Compound & Symmetry & System & Theory & Remark & Surface energy σ [J/m²] \\
\hline
Pt$_6$Pd$_5$Ga(0 0 1) slab & Immm & 11.7 Å film & DFT-PBEsol & - & 2.1 \\
Ca$_2$Ni(0 0 1) slab & Cmcm & 6.0 Å film & DFT-PBEsol & - & 0.7 \\
HfAgZn(11-20) slab & P-6m2 & 11.3 Å film & DFT-PBEsol & - & 1.7 \\
TiMo8 & I4/mmm & (100) surface, 9.4 Å film & DFT-HSE06 & doubtful: it includes the strain energy of another functional's geometry & 3.8 \\
HfZr$_2$TiN$_4$(1 1 0) slab & P4mm & 4.5 Å film & DFT-PBEsol & - & 1.6 \\
Na$_2$CdSiSe$_4$(0 0 1) slab & I-42m & 9.9 Å film & vdW-DF3-opt2 & doubtful: it includes the strain energy of another functional's geometry & 0.8 \\
Al$_4$PAs$_2$Sb(1 0 0) slab & I-42m & 14.4 Å film & DFT-HSE06 & - & 1.2 \\
Sc4Rh2CoPd & R-3m & (10-10) surface, 6.5 Å film & DFT-PBEsol & - & 1.9 \\
Pb$_2$CdSTe$_2$(11-20) slab & P-3m1 & 6.5 Å film & DFT-HSE06 & - & 0.3 \\
PdCuGa(1 0 0) slab & I4mm & 4.6 Å film & BEEF-vdW & doubtful: it includes the strain energy of another functional's geometry & 1.2 \\
Au2Al & Fm-3m & (110) surface, 8.5 Å film & HSE03 & doubtful: it includes the strain energy of another functional's geometry & 0.8 \\
Y2Pt2Bi & P4/mbm & (100) surface, 15.8 Å film & AM05 & doubtful: it includes the strain energy of another functional's geometry & 1.4 \\